crystal, space group, case, theory, paramagnet's gap by DMFT on the frontier bands [eV], paramagnet's lasting local moment along one axis by DMFT on the frontier bands [μB]
LiMnSBr, Pmn21, "bands: r2scan, kelvin: 600", "r2SCAN+DMFT on the frontier bands at 600 K, paramagnetic", 4.5, 5